{"compound": "AuSbAsI", "space_group": "R3m", "method": "PBE+D3(BJ)", "density of states N(E) averaged over approximately EF ± 0.2 eV [states/eV per atom]": 0.618, "average Fermi velocity [10⁵ m/s]": 5.768}